{"formula": "corundum (Al₂O₃)", "case": "Nᵢ, charge 0, spin 1/2, about C1 symmetry, nucleus: Al with 5 O at 1.83 to 2.08 Å and 1 N at 1.92 Å, 1.92 Å from the atom with the most spin", "xc": "PBEsol on HSE06 geometries", "aluminum-27 nuclear quadrupole coupling eQV_zz/h [MHz]": -9.21, "spin density integrated over the atom's Voronoi cell [electrons]": -0.001}